crystal & case & method & remark & transition-state energy relative to the gas-phase reactant [eV] \\
\hline
the reaction SiH2Cl2* → SiH2Cl* + Cl* on Rh(111) & - & r2SCAN+rVV10//rev-vdW-DF2 & the same calculation in rev-vdW-DF2 missed its lab check; it probably has a faster way to split; only an estimate, as no saddle converged; the slab's lower magnetic state isn't used; a reactant or product has no intact minimum & -0.60 \\
the reaction Mo(CH2CHCH2)Cp(CO)2* → MoCp(CO)2* + CH2CHCH2* on Mo(110) precovered with 11.4 H per nm² & 1.75 nm² cell & optB88-vdW//rev-vdW-DF2 & the same calculation in rev-vdW-DF2 missed its lab check on clean surfaces' barriers; the path may rise further; only an estimate, as no saddle converged & -2.79 \\
the reaction N2H4* → 2 NH2* on Ir(111) precovered with 1.2 (MeCp) per nm² & 1.61 nm² cell & r2SCAN+rVV10//rev-vdW-DF2 & the same calculation in rev-vdW-DF2 missed its lab check on clean surfaces' barriers; any barrier to entering the layer is left out & -1.29 \\
surface reaction MoCl$_5$_ad → MoCl$_4$_ad + Cl_ad on Si-terminated Mo$_3$Si(110) in the presence of 5.2 coadsorbed I per nm² & 1.35 nm² of surface per periodic cell & r2SCAN+rVV10//rev-vdW-DF2 & the same calculation in rev-vdW-DF2 missed its lab check on clean surfaces' barriers; any barrier to entering the layer is left out & -1.60 \\
dissociation of adsorbed SiClI$_3$ into SiI$_3$* and Cl* on Si-terminated t-WSi$_2$(112) (tetragonal) & - & RPBE//rev-vdW-DF2 & - & 0.48 \\
Cl dissociation step SiCl$_3$OC(CH$_3$)(CHC(CH$_3$)(O))(ad) → SiCl$_2$OC(CH$_3$)(CHC(CH$_3$)(O))(ad) + Cl(ad) on the Si-terminated RhSi(011) slab (MnP-type bulk cell with b < a < c) & - & r2SCAN+rVV10//rev-vdW-DF2 & the same calculation in rev-vdW-DF2 missed its lab check & -1.46 \\
surface reaction Ir(CH$_2$CHCH$_2$)$_3$_ads → Ir(CH$_2$CHCH$_2$)$_2$_ads + CH$_2$CHCH$_2$_ads at the Al/Ir-terminated (110) surface of IrAl & - & RPBE//rev-vdW-DF2 & only an estimate, as no saddle converged & 1.33 \\
reaction Ru(cymene)(chd)* → Ru(cyclo[CH2CHCHCHCHCH])(cymene)* + H* on Ru(0001) precovered with 0.6 cymene per nm² & 1.59 nm² cell, chd: 1,3-cyclohexadiene, cymene: p-cymene & optB88-vdW//rev-vdW-DF2 & the same calculation in rev-vdW-DF2 missed its lab check on clean surfaces' barriers; any barrier to entering the layer is left out & -0.85 \\
the reaction SiHCl3* → SiHCl2* + Cl* on Si-terminated TaSi2(10-12) & - & RPBE//rev-vdW-DF2 & a lower path, on which other bonds change too, may exist & 0.86 \\
reaction Mo(N(CH3)2)4* → Mo(N(CH3)2)3* + N(CH3)2* on Si-terminated tetragonal MoSi2(112) precovered with 15.7 Si per nm² & 1.65 nm² of surface per periodic cell & rev-vdW-DF2 & this method missed its lab check on clean surfaces' barriers; the barrier may be too high, as the path starts above the reactants' lowest state; the search may have missed a lower arrangement of the layer; the layer is metastable & -2.22 \\
elementary step SiCl$_2$F$_2$* → SiClF$_2$* + Cl* on the Si-terminated (011) surface of PtSi (axes b < a < c) & - & RPBE//rev-vdW-DF2 & - & 0.89 \\
SiF$_3$CH$_3$(ads) → SiF$_2$CH$_3$(ads) + F(ads) on Si-terminated CoSi$_2$(111) & - & RPBE//rev-vdW-DF2 & - & 1.54 \\
elementary step SiHI$_3$* → SiHI$_2$* + I* on the Si-terminated (011) surface of IrSi (axes b < a < c) & - & optB88-vdW//rev-vdW-DF2 & the same calculation in rev-vdW-DF2 missed its lab check; it probably has a faster way to split; a reactant or product has no intact minimum & -0.80 \\
reaction Cu(hfac)2* → Cu(CF3C(O)CC(CF3)O)(hfac)* + H* on Al-terminated θ-CuAl2(001) precovered with 3.8 CH3 per nm² & 1.83 nm² cell, hfac: hexafluoroacetylacetonate & optB88-vdW//rev-vdW-DF2 & the same calculation in rev-vdW-DF2 missed its lab check on clean surfaces' barriers; the surface itself rearranges; the search may have missed a lower arrangement of the layer & -3.82 \\
CH$_3$Cl(ads) → CH$_3$(ads) + Cl(ads) on Si-terminated C54-phase TiSi$_2$(111) & - & RPBE//rev-vdW-DF2 & - & 1.16 \\
Si$_2$Cl$_6$* dissociation to 2 SiCl$_3$* on the Si termination of Mo$_5$Si$_3$(110) & - & RPBE//rev-vdW-DF2 & the path may rise further; a lower path, on which other bonds change too, may exist; only an estimate, as no saddle converged & 1.60 \\
SiF$_3$CH$_3$_ad → SiF$_2$CH$_3$_ad + F_ad on δ-Ni$_2$Si (100) (Ni-terminated, axes b < a < c) & - & RPBE//rev-vdW-DF2 & the saddle is mainly another motion than the bond's breaking & 1.39 \\
reaction iPr-dad* → CH3CH(CH3)NCHCHNC(CH3)CH3* + H* on Ni/Si-terminated NiSi(111) & iPr-dad: 1,4-diisopropyl-1,4-diazabutadiene & r2SCAN+rVV10//rev-vdW-DF2 & the same calculation in rev-vdW-DF2 missed its lab check & -2.51 \\
the reaction SiHCl3* → SiCl3* + H* on Co/Si-terminated CoSi(100) & - & RPBE//rev-vdW-DF2 & it probably has a faster way to split; an earlier saddle may be higher; further bonds break past the saddle & 0.04 \\
decomposition of H$_2$O* to OH* + H* over Al/Ni-terminated NiAl(110) in the presence of preadsorbed atomic oxygen (10.7 atoms/nm²) & 0.94 nm² of surface per periodic cell & r2SCAN+rVV10//rev-vdW-DF2 & the same calculation in rev-vdW-DF2 missed its lab check on clean surfaces' barriers; the barrier may be too high, as the path starts above the reactants' lowest state; the surface itself rearranges; any barrier to entering the layer is left out & -0.31 \\
surface step SiH$_3$OC(CH$_3$)(CHC(CH$_3$)(O))* → SiH$_2$OC(CH$_3$)(CHC(CH$_3$)(O))* + H* on the Si-terminated NiSi$_2$(111) surface & - & RPBE//rev-vdW-DF2 & - & 0.52 \\
surface reaction SiI$_3$OC(CH$_3$)(CHC(CH$_3$)(O))(ads) → SiI$_2$OC(CH$_3$)(CHC(CH$_3$)(O))(ads) + I(ads) on CsCl-type RuSi(110) with Ru/Si termination & - & RPBE//rev-vdW-DF2 & it probably has a faster way to split & 1.09 \\
the reaction AlH2(acac)* → AlH(acac)* + H* on Ni(111) & acac: acetylacetonate & optB88-vdW//rev-vdW-DF2 & the same calculation in rev-vdW-DF2 missed its lab check & -2.07 \\